First-principles data

In the lab, Bi2U (P4/nmm) shows a density of 12.38 g/cm³ (tetragonal). Calculations on Bi2U (space group P4/nmm) with r2SCAN meta-GGA yield a density of 11.72 g/cm³, an energy above competing phases of -13 meV/atom, a cohesive energy of 3.64 eV/atom and a states at Fermi level of 0.63 per eV per atom.
Calculations on NaYbO2 (space group R-3m) with r2SCAN meta-GGA yield a density of 7.18 g/cm³, an energy above competing phases of -142 meV/atom and a cohesive energy of 5.01 eV/atom.